DFT results

| compound | space group | system | theory | remark | result |
|---|---|---|---|---|---|
| RuCoSi2 | P21 | -3% biaxial strain in the (001) plane, other dimensions held | MACE-MPA-0 (machine-learned potential) | - | energy relative to the unstrained cell 38.73 meV/atom; mean in-plane stress, positive in tension -19.00 GPa |
| Y2InGaSe6 | P-6m2 | at 4 GPa | hybrid DFT (HSE06) | - | calculated smallest direct gap 0.510 eV |
| Ti4CN | I-4m2 | -0.5% biaxial strain in the (001) plane | DFT (PBEsol) | - | density of states within about 0.2 eV of the Fermi level 0.512 states/eV per atom; energy relative to the unstrained cell 0.966 meV/atom; mean in-plane stress, positive in tension -2.418 GPa |
| antiperovskite ZnCo3C | - | - | PET-OMat-S (machine-learned potential) | - | energy of formation -0.05 eV/atom |
| MnZn4 | Im-3m | +2% uniaxial strain along [001] | DFT (PBEsol) | not the ground state | volume 18.0 Å³/atom |
| Ta2O5 | Cmmm | +3% uniaxial strain along [100], other dimensions held | PET-OMAD-S (machine-learned potential) | - | energy relative to the unstrained cell 12.91 meV/atom; uniaxial stress, positive in tension 9.735 GPa |
| MnCo3 | Pm-3m | - | MEAM (force field) | - | bulk modulus 190 GPa |
| HfZr3C3N | R3m | - | rev-vdW-DF2 | - | density of states within about 0.2 eV of the Fermi level 0.167 states/eV per atom |